zinc-blende InP (#216), pair made of H at an interstitial site and substitutional Cd on the In site, charge 0, atom: P with 1 H at 1.41 Å and 3 In at 2.57 Å, 1.4 Å from the defect by HSE06 ΔSCF on r2SCAN geometries (remark: such values missed their lab check, which had only other elements; one k-point can split like atoms by about 0.3 eV) => core-level P 2p binding-energy shift (relative to the perfect crystal) 0.65 eV
AlN (wurtzite), Ga content 16.7% and Lu content 16.7% of cation sites, fully relaxed, one Al32Ga8Lu8N48 SQS, lowest unconstrained polarization switching pathway found for 48 f.u. by HSE06 on r2SCAN+rVV10 geometries (remark: not checked against measurements) => switching barrier 67.5 meV per formula unit
aqueous conversion of [Ce(C2H6O2)(H2O)6]³⁺ (distorted square antiprismatic, doublet, ligand bound by 2 alcohol OH, protonated at coordinated alcohol O ×2) to [Ce(C2H6O2)(H2O)8]³⁺ (tricapped trigonal prismatic, doublet, ligand bound by 1 alcohol OH, protonated at alcohol O and coordinated alcohol O), balanced by liquid water; ligand, in any protonation state: ethylene glycol by LC-ωPBE-D3(BJ)/SMD//B3LYP-D4 with no outer waters (remark: not checked against measurements) => standard Gibbs energy change at 25 °C 13.9 kJ/mol
Ca substituting for Mo in free-standing monolayer 2H-MoS2 by DFT-HSE06 (remark: not checked against measurements) => formation energy when neutral (from fcc Ca and bcc Mo) 3.78 eV
c-BN, pair made of substitutional Mg on the B site and substitutional Mg on the B site, charge -1, spin 1/2, about C2v symmetry, nucleus: N with 2 B at 1.46 Å and 2 Mg at 1.86 Å, with the most spin by DFT-HSE06 (remark: the sign means little, as η is near 1) => quadrupole coupling eQVzz/h of ¹⁴N -3.62 MHz, field-gradient asymmetry η 0.94
the reactant complex of the gas-phase protolysis RuCl2(CO)3 + HI → RuClI(CO)3 + HCl, singlet by ωB97X-D3(BJ) => H-Cl distance (bond that the reaction forms) 2.57 Å, H-Cl Mayer bond order (bond that the reaction forms) 0.03
gaseous Si(allyl)F3, name: (allyl)trifluorosilane by binary-encounter-Bethe (BEB) theory on G0W0 levels//ωB97X-D3(BJ) (remark: this method missed its lab check) => peak total electron-impact ionization cross section 12.9 Å²
dissociation of Rh(acac)3* into Rh(acac)2* and acac* on Rh(111) with 11.4 preadsorbed Al atoms per nm², 1.57 nm² cell, acac: acetylacetonate by harmonic transition-state theory on RPBE//rev-vdW-DF2 (remark: the surface itself rearranges; the layer has a lower arrangement that the search missed; the barrier may be far too high, as the path may not begin at the reactant's lowest pose; the search may have missed a lower arrangement of the layer; the path may rise further; only an estimate, as no saddle converged; may be too fast, as any rise to the separated fragments isn't counted; further bonds break past the saddle) => log10 of the forward rate constant in s⁻¹ (200 °C) 4.2, log10 of the forward rate constant in s⁻¹ (300 °C) 6.3, log10 of the forward rate constant in s⁻¹ (400 °C) 7.7
RhAl (Pm-3m), Li migration by the vacancy mechanism, on Rh's site, paired with a vacancy of Rh by DFT-r2SCAN (remark: not checked against measurements) => solute-vacancy binding energy (positive if they attract) 0.07 eV
ZrN (#225), under equibiaxial tensile strain in the (100) plane, relaxed along the normal by DFT-r2SCAN (remark: not checked against measurements; approximate; only a few wavevectors were tested) => true stress at the first instability (by a soft phonon) 29.7 GPa, engineering biaxial strain at the first instability 8.0 %
dissociation of adsorbed SiH3CH3 into SiH2CH3* and H* on Si-terminated NiSi2(111) bearing 7.8 CO per nm², periodic surface cell of 1.15 square nanometres by rev-vdW-DF2 (remark: the layer has a lower arrangement that the search missed; the surface itself rearranges; the layer is metastable) => Si-H distance in the transition state (breaking bond) 1.71 Å, magnitude of the transition state's imaginary frequency (rigid slab) 284 cm-1, net Bader charge on the adsorbate in the transition state -0.09 e, zero-point correction to the forward barrier -0.06 eV
α-cristobalite SiO2(101) with 4.9 single silanols per nm², band of the O-H stretch of weakly hydrogen-bonded OH bonded to Si (the higher in wavenumber of 2 such; one mode per cell) at the reacting site before the step Ga-O-H* + HfCl4 → Ga-O-HfCl3* + HCl (earlier: GaMe3 binds at O-H and loses Me as CH4, then H2O replaces the grafted group's Me with OH, releasing CH4 (twice)), 1.6 nm² cell by DFT-PBEsol (remark: such values missed their lab check in r2SCAN+rVV10; another conformer than in r2SCAN+rVV10) => harmonic wavenumber 3603 cm-1
amorphous Si3N4 surface terminated with 4.3 NH2 and 4.3 NH per nm², etch step (*N)3Si(OH) + H2O(g) + H2O(g) → (*N)2Si(OH)2 + *NH + H2O(g) (H2O breaking the Si-N back bond, with a second H2O as the proton's relay), cleavage of the 1.75 Å bond of the Si initially coordinated by O at 1.65 Å and N at 1.74, 1.75 and 1.77 Å, cell area 1.16 nm² by HSE06-D3(BJ)//r2SCAN+rVV10 (remark: one patch of a glass that a learned potential made; one site of one small amorphous model; the surface is metastable, as it has a lower form) => calculated gap of the thin slab with its surface states (before the step) 4.46 eV, highest occupied level of the slab (before the step, relative to vacuum) -5.33 eV, lowest unoccupied level of the slab (before the step, relative to vacuum) -0.87 eV, calculated gap of the thin slab with its surface states (at the transition state) 4.43 eV
polar orthorhombic (Pca21) Hf0.5Zr0.5O2 with Si on 6.25% of the cation sites and uncompensated vacancies on 1.56% of the O sites, stress-free, one quasi-random Hf15Zr15Si2O63 cell, uniform polarization reversal with the polar and spacer layers swapping roles by DFT-r2SCAN (remark: the same calculation in r2SCAN+rVV10 missed its lab check; real films switch at far lower fields) => intrinsic coercive field from the path's steepest slope (forward) 35.6 MV/cm, intrinsic coercive field from the path's steepest slope (backward) 19.3 MV/cm
clean Si0.5Ge0.5(100) p(2x2) slab with tilted dimers, one impact of a neutral 50 eV Ar atom, projectile launched perpendicular to the surface, aimed to miss top-layer germanium by 0.80 Å and germanium 1.5 Å deep by 1.81 Å, 0 K substrate, depths taken from the highest host atom, negative above it by r2SCAN molecular dynamics (remark: one trajectory, not a mean) => distance from the projectile to its nearest atom (at 24.1 fs) 1.62 Å, distance from the projectile to its nearest atom (at 30.4 fs) 2.42 Å, distance from the projectile to its nearest atom (at 42.5 fs) 2.83 Å, distance from the projectile to its nearest atom (at 75.5 fs) 2.38 Å, distance from the projectile to its nearest atom (at 198.7 fs) 3.47 Å, distance from the projectile to its nearest atom (at 276.7 fs) 3.96 Å
B segregant at the Ti-terminated Cu(111)/TiN(111) coincidence interface, substituting for Cu 1.1 Å from the interface plane, one solute atom per 0.66 nm², matched at 4:3 surface cells, rotated by 30°, TiN strained by -2.4% and -2.4% by DFT-r2SCAN (remark: not checked against measurements; an idealized interface, with no sites tried inside the TiN) => segregation energy from an interstitial site in bulk Cu (negative if bound) -1.05 eV
Al vacancy near the pseudomorphic Al0.25Ga0.75N/GaN(0001) interface, 6.1 Å into Al0.25Ga0.75N from interface 2, the N-polarity (000-1) surface of GaN adjoining Al0.25Ga0.75N, 4 N first neighbours by DFT-HSE06 (remark: one site in one model) => net spin moment (charge state -2) 1 μB, shortest distance across the vacancy, N-N (charge state -2) 3.45 Å, largest Hirshfeld spin of one atom, on N (charge state -2) 0.75 μB
hexagonal GaN, pair made of a N monovacancy and substitutional S on the N site, most stable configuration of each charge state by DFT-HSE06 (remark: not checked against measurements) => change in formation energy at a hydrostatic volume change of -1.5% (charge +1, Fermi level at the valence band top) 203 meV, change in formation energy at a hydrostatic volume change of +1.5% (charge +1, Fermi level at the valence band top) -210 meV, change in formation energy at -2% biaxial strain in the (001) plane (charge +1, Fermi level at the valence band top) 377 meV, change in formation energy at +2% biaxial strain in the (001) plane (charge +1, Fermi level at the valence band top) -337 meV, change in formation energy at -1% strain under uniaxial stress along [100] in the most favourable orientation (charge +1, Fermi level at the valence band top) 56 meV, change in formation energy at +1% strain under uniaxial stress along [100] in the most favourable orientation (charge +1, Fermi level at the valence band top) -86 meV
CH3CH2I(ads) → CH2CH2I(ads) + H(ads) on Mo(110) at a PhEt precoverage of 1.7 nm⁻², 1.75 nm² cell, PhEt: ethylbenzene by rev-vdW-DF2 (remark: the layer rearranges into a higher form than its reference, and a lower one may exist; the search may have missed a lower arrangement of the layer; the saddle is mainly another motion than the bond's breaking; a reactant or product has no intact minimum; further bonds break past the saddle) => C-H distance in the transition state (breaking bond) 1.18 Å, magnitude of the transition state's imaginary frequency (rigid slab) 42 cm-1, net Bader charge on the adsorbate in the transition state -0.47 e, zero-point correction to the forward barrier -0.08 eV
oxygen vacancy near the interface between HfO2 and In-terminated InP(001), 2.1 Å into the amorphous HfO2 from interface 1, the upper cation-terminated (001) face of InP against HfO2, at a site bonded to 3 Hf by DFT-HSE06 (remark: one site in one model; one charge is only metastable; includes a wider rearrangement of the stack; not converged with the cell's size; a lower structure may be missing; this method missed its lab check; includes rebonding) => vertical level above valence band of InP (charge +1 to +2) 0.84 eV, relaxation energy after the vertical transition (charge +1 to +2) 3.32 eV, mass-weighted displacement ΔQ between the charge states (+2/+1) 27.3 amu^½ Å
zinc blende AlN with Sr on 4.17% of the cation sites and Hf on 4.17% of the cation sites, stress-free, one quasi-random Al44Sr2Hf2N48 cell by DFT-r2SCAN (remark: not checked against measurements) => energy relative to the wurtzite phase 74.3 meV per formula unit
amorphous InGaZnO_x (In/Ga/Zn molar ratio 1/4/1), Ga atom (bonded to 4 O at 1.82 to 1.85 Å) (the lower in coupling of 2 such), non-defective cell, melt-quench realization 4 by HSE06 on r2SCAN geometries (remark: such values missed their lab check; a learned potential made the glass) => quadrupole coupling C_Q of ⁷¹Ga -12.2 MHz
3C-GaP, substitutional Zr on the Ga site, charge -1, spin 1, about Td symmetry, nucleus: Zr with 4 P at 2.51 to 2.52 Å, part of the defect and with the most spin by DD-PBE0 on HSE06 geometries (remark: hardly checked against measurements for such a metal; a mean over unlike nuclei or directions; the orbital term is left out, and may be large; the isotropic part lacks core polarization) => axial ⁹¹Zr hyperfine coupling b (A∥ = a + 2b) 0.00 MHz
gaseous IrF5, name: iridium pentafluoride by G0W0@ωB97X-D3(BJ)//ωB97X-D3(BJ) (remark: not checked against measurements) => binding energy of occupied level 7 (counted from the highest, with levels of like energy grouped) 16.1 eV, binding energy of occupied level 8 (counted from the highest, with levels of like energy grouped) 16.5 eV, binding energy of occupied level 9 (counted from the highest, with levels of like energy grouped) 16.5 eV, binding energy of occupied level 10 (counted from the highest, with levels of like energy grouped) 16.9 eV, binding energy of occupied level 11 (counted from the highest, with levels of like energy grouped) 17.2 eV, binding energy of occupied level 12 (counted from the highest, with levels of like energy grouped) 18.0 eV